Computed values

According to r2SCAN+rVV10, wurtzite Al0.67Sc0.33N with B on 8.33% of the cation sites ((0001) film at -1% biaxial strain, one quasi-random Al28Sc16B4N48 cell, uniform polarization reversal through the layered hexagonal structure) has a ½ΔP on switching, c-axis component of 105.1 μC/cm2, a mean displacement of the anion sublattice relative to the cation sublattice of 0.973 Å and an effective charge of an anion over its travel of -3.00 e.
According to r2SCAN+rVV10, wurtzite AlN with Zn on 6.25% of the cation sites and compensating vacancies on 2.08% of the N sites (stress-free, one quasi-random Al45Zn3N47 cell, uniform polarization reversal through the layered hexagonal structure) has a ½ΔP on switching, c-axis component of 128.7 μC/cm2, a mean displacement of the anion sublattice relative to the cation sublattice of 1.160 Å and an effective charge of an anion over its travel of -2.98 e.